Simulation summary

Compound; Symmetry; System; Functional; Remark; Result
Cu transport along the Σ9 (221) symmetric [1-10]-tilt grain boundary in face-centered cubic Au; -; -; DFT-PBEsol; the same calculation in r2SCAN missed its lab check; "activation energy including any defect formation (along [1-10]) 0.73 eV; activation energy including any defect formation (along [11-4]) 1.17 eV"
4H-SiC; P63mc; O on C's site next to a vacancy of C, in its lowest form at each charge; DFT-r2SCAN; not checked against measurements; "transition level above valence band (+2/+1) 0.92 eV; pressure coefficient of the transition level's height above the valence band (+2/+1) -5 meV/GPa; pressure coefficient of the transition level's depth below the conduction band (+2/+1) 7 meV/GPa"
β-Si3N4(0001) (6.0 NH2 nm⁻², 6.0 NH nm⁻²) covered with 0.7 nm⁻² of adsorbed HCl; -; 1.50 nm² cell; r²SCAN+rVV10; -; number of broken back bonds in the cell 0.0
a-SiO2 (4.1 OH/nm²); -; "H2 adsorbed on a full inhibitor layer of pivalic acid (bound by tBuCOOH + OH* → C5H9O2* + H2O; 2.8 per nm²), 1.45 nm² cell"; rev-vdW-DF2//r²SCAN+rVV10; "r2SCAN+rVV10 missed its lab check on layers' densities and losses; one patch of a glass that a learned potential made; the slab has a lower form"; molecular adsorption energy (negative if bound) -0.13 eV
cubic Y2O3; #206; Na-for-Y substitution, on the 8a site with 6 O neighbours at a mean 2.28 Å; DFT-r2SCAN; this charge state isn't settled; "distance from the Na atom to its nearest neighbour, O (charge +1) 2.25 Å; displacement of the Na atom from the lattice site (charge +1) 0.39 Å; distance from the Na atom to its nearest neighbour, O (charge -1) 2.37 Å; displacement of the Na atom from the lattice site (charge -1) 0.11 Å"
Ga2O3 in the amorphous state; -; "O atom (neighbours Ga at 1.85 Å (which has 4 O), Ga at 1.86 Å (4 O), Ga at 1.91 Å (3 O); 2.91 Å from the defect) at an O vacancy holding one H (charge 0; as H on metal; the missing O was bonded to 3 Ga; nearest metals Ga at 1.8 Å, Ga at 2.0 Å, Ga at 2.2 Å, Ga at 3.2 Å and Ga at 3.3 Å)"; DFT-r2SCAN; "a learned potential made the glass; this form is never the stable one in HSE06"; "net s spin on the atom (in its PAW sphere) 0.010 electrons; net p spin on the atom (in its PAW sphere) 0.037 electrons"
elementary step *Al(N(CH3)2)2 → *Al(N(CH3)2) + *N(CH3)2 over the Al–Co-terminated CoAl (110) facet; -; -; rev-vdW-DF2; -; "Al-N distance in the transition state (breaking bond) 2.43 Å; magnitude of the transition state's imaginary frequency (rigid slab) 167 cm-1; net Bader charge on the adsorbate in the transition state 0.28 e; zero-point correction to the forward barrier -0.05 eV"
[Al(H2O)6]³⁺ + CHO2⁻ ⇌ [Al(CHO2)(H2O)5]²⁺ + H2O in water; -; ligand, in any protonation state: formate; ωB97M-V/SMD//B3LYP-D4 with no outer waters; "this method missed its lab check; the method's mean absolute error on like measurements is 8.1 log units"; "log10 of the binding constant at 25 °C 11.4; standard Gibbs energy of reaction at 25 °C -65.2 kJ/mol"
pristine RuAl(110); -; "C atom (bonded to O and Co, and to 2 Ru and Al of the surface; one of 3 alike) of intact adsorbed dicobalt hexacarbonyl tert-butylacetylene, coverage 1.00 per nm²"; r²SCAN ΔSCF on r²SCAN+rVV10 geometries; "its lab check passed, but had no case like this; at best metastable, as a reacted form is lower"; core-level C 1s binding energy (from the Fermi level, calibrated to one measured line) 285.30 eV
amorphous In-Zn-O with In:Zn = 1:1; -; Zn atom (bonded to 4 O at 1.90 to 2.04 Å), defect-free, quenched sample 1; DFT-r2SCAN; "such values missed their lab check; a learned potential made the glass"; "quadrupole coupling C_Q of ⁶⁷Zn -25.2 MHz; field-gradient asymmetry η 0.36"
CH3C(CH)O(ads) → CH3CCH(ads) + O(ads) on the Mo(110) surface; -; -; optB88-vdW//rev-vdW-DF2; not checked against measurements; reaction energy (each species adsorbed separately) -2.29 eV
a free-standing (101) film of 6 cation layers cut from polar orthorhombic (Pca21) ZrO2; -; polar axis c, with 1 × (OH⁻ added on the positive face and H⁺ added on the negative face) per 37 Å² cell; r²SCAN+rVV10; not checked against measurements; "surface energy (mean of both faces, relative to the crystal and free H2O at 0 K) 1.40 J/m2; energy relative to the bulk monoclinic (P21/c) phase and free H2O at 0 K 574.6 meV per cation; energy of the crystal that it was cut from relative to the bulk monoclinic (P21/c) phase 34.8 meV per cation; energy change from the bare film (per pair of charges put on the faces, taking up H2O, negative if favorable) -3.028 eV"
amorphous In-Ga-O with In:Ga = 1:5; -; "H on metal at an O vacancy holding one H (charge -1; with two electrons trapped on metals)"; DFT-r2SCAN; "such values missed their lab check, which had only other elements; a learned potential made the glass; some sites include a lasting rearrangement of the glass; most sites are probably less stable than at charge +1"; "size of the quadrupole coupling C_Q of ²H (mean over 6 sites) 0.081 MHz; size of the quadrupole coupling C_Q of ²H (lowest of 6 sites) 0.072 MHz; size of the quadrupole coupling C_Q of ²H (highest of 6 sites) 0.096 MHz; scatter (1σ) of the size of the quadrupole coupling C_Q of ²H (over 6 sites) 0.010 MHz"
isolated Cr atom on free-standing monolayer 1H-MoS2 containing a tilt grain boundary of misorientation angle 21.8° made of 5- and 7-membered rings with S-S homoelemental bonds; -; at the transition state for passing through; r²SCAN+rVV10; -; deformation energy of the sheet 1.76 eV
surface reaction TiBr2* + H* ⟶ TiBr* + HBr* on the N/Ti-terminated TiN(100) slab; -; -; rev-vdW-DF2; "this method missed its lab check; freeing the products takes more than this barrier; probably too high; only an estimate, as no saddle converged; a reactant or product has no intact minimum"; activation barrier from the separately adsorbed reactants 2.53 eV
H2O2 on the Si(100)-(2×1):Cl surface, one Cl on every dimer atom; -; coverage 0.85 per nm², intact; r²SCAN+rVV10; at best metastable, as a reacted form is lower in r2SCAN+rVV10; "deformation energy of the surface 0.25 eV; deformation energy of the adsorbate 0.06 eV; interaction energy of the deformed adsorbate and surface -0.57 eV; nonlocal dispersion term of the adsorption energy -0.25 eV; zero-point energy change on adsorption 0.06 eV; highest harmonic wavenumber of the adsorbate 3542 cm-1"
Ca3Ag8; #229; r2SCAN structure; DFT-r2SCAN; -; product ρλ of resistivity and mean free path (constant mean free path) 20.5 ×10⁻¹⁶ Ω m²
InGaZnO4; P2/m; Pt on Ga's site, Ga and Zn ordered in rows, charge +2, spin 1/2, about C1 symmetry, nucleus: In with 6 O at 2.13 to 2.25 Å, 3.68 Å from the atom with the most spin; PBEsol on HSE06 geometries; the sign means little, as η is near 1; quadrupole coupling eQVzz/h of ¹¹⁵In 150 MHz
reaction Ru(cymene)(chd)(g) + 32 N2O(g) → Ru(s) + 16 CO2(g) + 11 H2(g) + 32 N2(g); -; chd: 1,3-cyclohexadiene, cymene: p-cymene; rev-vdW-DF2; this method missed its lab check, putting depositions too far uphill; "electronic reaction energy -70.61 eV; reaction free energy with each gas at 1 bar (200 °C) -91.46 eV; reaction free energy with each gas at 1 bar (300 °C) -95.09 eV; reaction free energy with each gas at 1 bar (400 °C) -98.81 eV"
2H-MoS2 (P63/mmc) with 12.5% of the Mo atoms replaced by Nb (2.3×10²¹ cm⁻³); -; bulk layered crystal, periodic array of neutral dopants, at the undoped r2SCAN+rVV10 lattice, no spin-orbit coupling; TASK on r²SCAN+rVV10 geometries; "not checked against measurements; the band is ill-defined at some k-points"; "band velocity relative to the undoped band's (corrected for the array's band folding, at the Fermi surface) 1.04; spectral weight kept by the unfolded band (at the Fermi surface) 80 %; share of the band on Nb (at the Fermi surface) 3.7 %; share of the band on the replaced atom before doping (at the Fermi surface) 8.0 %"
rutile SnO2; #136; Zn-for-Sn substitution paired with a Nb-for-Sn substitution, charge -1, atom: Zn with 6 O at 2.04 to 2.32 Å, part of the defect; PBEsol ΔSCF on r²SCAN geometries; such values missed their lab check, which had only other elements; core-level Zn 2p binding-energy shift (relative to Zn on Sn's site at charge -2) 0.90 eV
ZnO (P63mc) with Mo on 2.08% of the Zn sites (8.8×10²⁰ cm⁻³); -; periodic array of neutral dopants, at the undoped r2SCAN lattice, no spin-orbit coupling; DFT-r2SCAN; not checked against measurements; "calculated mean energy of the majority-spin impurity band in the gap (above the valence band edge) 0.90 eV; calculated bottom of the majority-spin impurity band in the gap (above the valence band edge) 0.90 eV; calculated top of the majority-spin impurity band in the gap (above the valence band edge) 0.91 eV; filling of the majority-spin impurity band in the gap 100 %; share on Mo of the majority-spin impurity band in the gap 69 %; share on Mo's neighbors of the majority-spin impurity band in the gap 20 %"
aqueous-phase F⁻ attack that cleaves the Si–N bond of the SiN_x model cluster Si(NH2)2(OH)-NH2; -; 3 further explicit waters, etchant at 1 mol/L, associative path; r²SCAN-D4/SMD//B3LYP-D4; "this method missed its lab check; the change with temperature is unreliable; ωB97M-V's Si-N barriers are far below those from measured etch rates"; log10 of the Eyring rate per bond in s⁻¹ (80 °C, 1 mol/L of etchant) 3.2
gaseous VCl3(SMe)⁺; -; singlet, cation of: trichloro(methanethiolato)vanadium; ωB97X-D3(BJ); -; largest Cl-V-S angle 107 degrees
amorphous In-Zn-O with In:Zn = 2:1; -; "In atom (neighbours O at 2.06, 2.08, 2.10, 2.19 and 2.23 Å; nearest metal Zn at 3.20 Å; 4.65 Å from the defect) at an O vacancy (charge +1; the missing O was bonded to 1 In and 3 Zn; nearest metals Zn at 1.9 Å, Zn at 2.4 Å, In at 2.4 Å, Zn at 2.5 Å and In at 3.3 Å)"; LAK on r²SCAN geometries; "a learned potential made the glass; this form is never the stable one in HSE06"; "net s spin on the atom (in its PAW sphere) -0.002 electrons; net p spin on the atom (in its PAW sphere) -0.002 electrons; net d spin on the atom (in its PAW sphere) 0.000 electrons"
3C-SiC crystal (F-43m) with 1.8×10²¹ arsenic atoms per cubic centimeter incorporated on 3.7% of its carbon sites; -; periodic array of neutral dopants, at the undoped r2SCAN lattice, no spin-orbit coupling; HSE06 on r²SCAN geometries; not checked against measurements; "band velocity relative to the undoped band's (corrected for the array's band folding, at the Fermi surface) 1.02; spectral weight kept by the unfolded band (at the Fermi surface) 91 %; share of the band on As (at the Fermi surface) 3.2 %; share of the band on the replaced atom before doping (at the Fermi surface) 1.2 %"
amorphous In-Ga-O with In:Ga = 1:1; -; "O atom (bonded to 2 In and 1 Ga; 2.87 Å from the defect) at an O vacancy holding two H (charge 0; as two H on metals; the missing O was bonded to 2 In and 1 Ga; nearest metals Ga at 1.9 Å, In at 2.1 Å, In at 2.2 Å, Ga at 3.6 Å and In at 3.7 Å)"; LAK on r²SCAN geometries; "such values missed their lab check; a learned potential made the glass"; quadrupole coupling C_Q of ¹⁷O 4.90 MHz
gas-phase reaction BMe2(acac) → BMe2 + acac; -; acac: acetylacetonato; a collision-limit estimate on ωB97M-V//PBE0-D3(BJ); not checked against measurements; "log10 of an upper bound on the high-pressure rate constant in s⁻¹ (200 °C) -39.3; log10 of an upper bound on the high-pressure rate constant in s⁻¹ (300 °C) -28.6; log10 of an upper bound on the high-pressure rate constant in s⁻¹ (400 °C) -21.2"
gaseous Ta(SH); -; name: (sulfanyl)tantalum; ωB97M-V//ωB97X-D3(BJ); a ground state's spin is unsure; "change in the cation's energy on relaxing from the neutral's geometry -0.03 eV; change in the anion's energy on relaxing from the neutral's geometry -0.07 eV"
clean (001) surface of silicon with 2×1 periodicity; -; "reaction Ge2H6(g) → Ge2H5* + H* (dissociative adsorption; Ge2H5 goes to the Ge atom and H to the Si atom) at the two atoms of one dimer (bare Si and bare Ge), 2.36 nm² cell"; r²SCAN+rVV10; -; "zero-point correction to the activation barrier (from the adsorbed state) -0.03 eV; zero-point correction to the transition-state energy (relative to the separated reactants) -0.02 eV; zero-point correction to the adsorption energy before reaction 0.01 eV; zero-point correction to the reaction energy (from the separated reactants to the product) 0.02 eV"
Cl_O in amorphous Ga-Zn oxide (Ga:Zn = 1:1); -; at an O site originally bonded to Ga at 1.84 Å, Ga at 1.86 Å, Zn at 1.94 Å, Fermi level at the conduction band minimum, against ½Cl2 and ½O2; HISS; "a learned potential made the glass; not checked against measurements; one site in one model; includes a lasting rearrangement of the glass"; formation energy (charge -1) 2.74 eV
HfSiO4; I41/amd; interstitial H next to interstitial H, charge -1, spin 1/2, about C2 symmetry, nucleus: H with 1 H at 1.24 Å and 1 Si at 1.58 Å, part of the defect and with the most spin, mean of 2 alike; DFT-HSE06; this charge is never the stable one; "isotropic ¹H hyperfine coupling a 557 MHz; axial ¹H hyperfine coupling b (A∥ = a + 2b) 8.35 MHz; net spin on the atom (in its Voronoi cell) 0.327 electrons; net s spin on the atom (in its PAW sphere) 0.142 electrons; net p spin on the atom (in its PAW sphere) 0.004 electrons"